| Formula | System | Method | Remark | Mean length of the bonds involved in the stretch [angstrom] |
|---|---|---|---|---|
| a-SiO₂ surface at a coverage of 4.1 OH/nm² | band of the antisymmetric C-H stretch of CH3 bonded to O (the higher in wavenumber of 2 such; 3 modes per cell) at the reacting site after the step O-H* + O-Hf(OMe)3* → (O)2Hf(OMe)2* + MeOH (earlier: Hf(OMe)4 monomer binds at O-H and loses OMe as MeOH), 1.5 nm² cell | rev-vdW-DF2 | one small patch, and a learned potential made the glass; the product may have lower forms | 1.103 |